r2SCAN+U run on Na3Fe2O5 (P-1) finished: D_calc = 4.04 g/cc
r2SCAN+U run on V2NbFeO8 (P2, #3) finished: largest atomic magnetic moment = 3.94 Bohr magnetons, saturation magnetic polarisation Js = 0.28 T, energetic preference for ferromagnetism over the lowest-lying alternative ordering = -15 meV per magnetic atom
r2SCAN linear response, mean field run on Fe2KSe3 (Cmcm, #63), transition: Néel finished: mean-field T_N from linear-response exchange constants = 1797 K
a learned potential run on barite (BaSO4) finished: ΔE from this crystal to the lowest-energy alternative found by structure search (both optimized with a machine-learned interatomic potential) = 37 meV/atom
r2SCAN+U run on MnCaO2 (Fd-3m, #227) finished: largest atomic magnetic moment = 4.32 Bohr magnetons, saturation magnetic polarisation Js = 0.00 T, energetic preference for ferromagnetism over the lowest-lying alternative ordering = -12 meV per magnetic atom
DFT-r2SCAN run on SnVNi2 (I4/mmm, #139) finished: largest atomic magnetic moment = 1.59 Bohr magnetons, saturation magnetic polarisation Js = 0.00 T, absolute value of the spin polarization at EF = 0.0 %, energetic preference for ferromagnetism over the lowest-lying alternative ordering = -52 meV per magnetic atom
DFT-r2SCAN run on RuO(PO4) (C2/c) finished: mean atomic volume = 12 Å³/atom
r2SCAN+U+rVV10 run on MnMoO4·H2O (P-1, #2) finished: heat of formation = -1.7 eV atom⁻¹
DFT-r2SCAN run on Os2Li (P-3m1, #164) finished: net magnetic moment μ = 0.0 μ_B/atom
DFT-PBE run on B2 TiOs (Pm-3m) finished: G-modulus = 133.4 GPa, Young's modulus = 339 GPa
DFT-r2SCAN run on NaCl-type MnN finished: largest atomic magnetic moment = 3.30 Bohr magnetons, saturation magnetic polarisation Js = 0.00 T, absolute value of the spin polarization at EF = 0.0 %, energetic preference for ferromagnetism over the lowest-lying alternative ordering = -121 meV per magnetic atom [experimental value: MnN (θ, tetragonally distorted rocksalt, I4/mmm): ordered moment 3.3 μB (for Mn, 298 K, neutron powder diffraction)]
DFT-r2SCAN run on Rb2AgAuTe2 (P2/m) finished: heat of formation = -0.8 eV atom⁻¹
DFT-HSE06 run on TaRbF6 (R-3, #148) finished: heat of formation = -3.4 eV atom⁻¹
DFT-r2SCAN run on BiZnNa (P6_3/mmc, #194) finished: mean atomic volume = 28 Å³/atom
DFT-HSE06 run on SrB2O3F2 (Pmn21) finished: heat of formation = -3.0 eV atom⁻¹
r2SCANh run on Ra2TiPoO6 (Imm2) finished: mean atomic volume = 16 Å³/atom